formula & system & method & remark & shortest C–H bond length [Å] & d_max(C–H) [Å] & r(C-Al) [Å] & height along the surface normal, measured from the adsorbate-free slab's topmost heavy atom [Å] \\
\hline
AlN(10-10), with one NH2 on each top Al and one H on each top N & C atom (in CH3Al; bonded to 3 H and Al) of the adsorbed product of the step N-H* + N-AlMe2* → (N)2AlMe* + CH4 (earlier: AlMe3 monomer binds at N-H and loses Me as CH4), coverage 1.08 per nm² & r²SCAN+rVV10 & the product may have lower forms & 1.09 & 1.10 & 1.96 & 1.7 \\